Simulation summary

rock salt AlN with Cr on 8.33% of the cation sites, stress-free, one quasi-random Al44Cr4N48 cell; HSE06 on r2SCAN+rVV10 geometries (remark: the same calculation in r2SCAN+rVV10 missed its lab check; an electronic state is unsure); total energy relative to the wurtzite structure 136.4 meV per formula unit
16-formula-unit anatase TiO2 cell containing 1 Ta_Ti and 1 N_O, most stable of the arrangements considered, mechanically free, symmetry Pm; DD-PBE0 on r2SCAN+rVV10 geometries (remark: not checked against measurements); calculated electronic band gap 3.0 eV
amorphous In-Ga-Zn-O (In:Ga:Zn = 4:2:3), O atom (bonded to 3 In and 1 Zn; 3.90 Å from the defect) at an O vacancy (charge 0; the missing O was bonded to 2 In and 1 Ga; nearest metals Ga at 1.6 Å, In at 1.8 Å, In at 1.9 Å, In at 3.1 Å and Ga at 3.3 Å); r2SCAN (remark: not checked against measurements; a learned potential made the glass; with the core hole its sign may differ); initial-state contribution to the O 1s binding energy shift from the average over O atoms in the defect-free film 0.13 eV; defect-induced initial-state shift in the O 1s binding energy of the same atom -0.07 eV
amorphous HfO2 film surface with an areal OH density of 6.7/nm², reaction OH* + pyrrole → NC4H4* + H2O, 1.19 nm² of surface per supercell; r2SCAN+rVV10 (remark: not checked against measurements; one patch of a glass that a learned potential made); ΔE_rxn (separated reactants → adsorbed products) -0.44 eV; reaction energy between isolated reactants and isolated products 0.65 eV; ΔE_r for non-interacting reactants going to non-interacting products, with the surface annealed 0.17 eV; desorption energy of the gaseous by-product 1.08 eV